{"formula": "freestanding TiO2 thin film with (110) surfaces and 5 cation layers derived from the orthorhombic α-PbO2-type structure (Pbcn)", "case": "pristine surface, indexed using lattice parameters 4.5, 5.5 and 4.9 Å", "xc": "r2SCAN+rVV10", "remark": "not checked against measurements", "mean cation Bader charge QB in cation layer 1 from the surface, averaged over the upper and lower faces [e]": 2.30, "mean cation Bader charge QB in cation layer 2 from the surface, averaged over the upper and lower faces [e]": 2.35, "mean cation Bader charge QB in cation layer 3 from the surface, averaged over the upper and lower faces [e]": 2.36}
{"formula": "a free-standing (110) film of 8 cation layers cut from polar orthorhombic (Pca21) Hf0.5Zr0.5O2", "case": "polar axis c, Hf and Zr in alternate planes, bare", "xc": "r2SCAN+rVV10", "remark": "not checked against measurements", "mean cation Bader charge QB in cation layer 1 from the surface, averaged over the upper and lower faces [e]": 2.59, "mean cation Bader charge QB in cation layer 2 from the surface, averaged over the upper and lower faces [e]": 2.66, "mean cation Bader charge QB in cation layer 3 from the surface, averaged over the upper and lower faces [e]": 2.67, "mean cation Bader charge QB in cation layer 4 from the surface, averaged over the upper and lower faces [e]": 2.67}
{"formula": "free-standing (100) slab of antipolar orthorhombic (Pbca) HfO2 with 6 cation layers", "case": "top and bottom surfaces each with 2 O swapped for as many NH per 26 Å², Miller indices of the 10.0 × 5.2 × 5.0 Å cell", "xc": "r2SCAN+rVV10", "remark": "not checked against measurements", "mean cation Bader charge QB in cation layer 1 from the surface, averaged over the upper and lower faces [e]": 2.50, "mean cation Bader charge QB in cation layer 2 from the surface, averaged over the upper and lower faces [e]": 2.61, "mean cation Bader charge QB in cation layer 3 from the surface, averaged over the upper and lower faces [e]": 2.66}
{"formula": "slab model of the orthorhombic Pca21 ZrO2 (111) surface (free-standing, 5 cation layers)", "case": "polar direction c, surface excess of 4 O per 46 Å² on each side, as peroxo species", "xc": "r2SCAN+rVV10", "remark": "not checked against measurements", "average Bader charge on the cations of cation plane 1, counting from the surface with positive polarization charge [e]": 2.64, "average Bader charge on the cations of cation plane 2, counting from the surface with positive polarization charge [e]": 2.68, "average Bader charge on the cations of cation plane 3, counting from the surface with positive polarization charge [e]": 2.69, "average Bader charge on the cations of cation plane 4, counting from the surface with positive polarization charge [e]": 2.68, "average Bader charge on the cations of cation plane 5, counting from the surface with positive polarization charge [e]": 2.64}
{"formula": "free-standing (11-20)-cut membrane of corundum-structured Al2O3 (R-3c) comprising 6 cationic layers", "case": "top and bottom surfaces each with 2 NH3 added per 36 Å², Miller indices of the 4.8 × 4.8 × 13.0 Å cell", "xc": "r2SCAN+rVV10", "remark": "not checked against measurements", "mean cation Bader charge QB in cation layer 1 from the surface, averaged over the upper and lower faces [e]": 2.50, "mean cation Bader charge QB in cation layer 2 from the surface, averaged over the upper and lower faces [e]": 2.52, "mean cation Bader charge QB in cation layer 3 from the surface, averaged over the upper and lower faces [e]": 2.52}
{"formula": "(0001)-cut slab of B4 (wurtzite, P63mc) AlN with 6 cationic layers and vacuum on both sides", "case": "2×2 cell, adsorbates: OH⁻ (positive face) and H⁺ (negative face), coverage 3 per 33 Å² on each face", "xc": "r2SCAN+rVV10", "remark": "not checked against measurements", "average Bader charge on the cations of cation plane 1, counting from the surface with positive polarization charge [e]": 2.44, "average Bader charge on the cations of cation plane 2, counting from the surface with positive polarization charge [e]": 2.42, "average Bader charge on the cations of cation plane 3, counting from the surface with positive polarization charge [e]": 2.41, "average Bader charge on the cations of cation plane 4, counting from the surface with positive polarization charge [e]": 2.41, "average Bader charge on the cations of cation plane 5, counting from the surface with positive polarization charge [e]": 2.41, "average Bader charge on the cations of cation plane 6, counting from the surface with positive polarization charge [e]": 2.41}
{"formula": "free-standing (0001) film of 4 cation layers cut from layered hexagonal (P63/mmc) ZnO", "case": "pristine surface, indexed using lattice parameters 3.4, 3.4 and 4.4 Å", "xc": "r2SCAN+rVV10", "remark": "not checked against measurements", "mean cation Bader charge QB in cation layer 1 from the surface, averaged over the upper and lower faces [e]": 1.27, "mean cation Bader charge QB in cation layer 2 from the surface, averaged over the upper and lower faces [e]": 1.29}
{"formula": "(001)-oriented freestanding β-Ga2O3 (C2/m) film 6 cation layers thick", "case": "indexed with a = 12.2 Å, b = 3.0 Å, c = 5.8 Å, clean slab biaxially strained by +2%", "xc": "r2SCAN+rVV10", "remark": "not checked against measurements", "mean cation Bader charge QB in cation layer 1 from the surface, averaged over the upper and lower faces [e]": 1.90, "mean cation Bader charge QB in cation layer 2 from the surface, averaged over the upper and lower faces [e]": 1.94, "mean cation Bader charge QB in cation layer 3 from the surface, averaged over the upper and lower faces [e]": 1.95}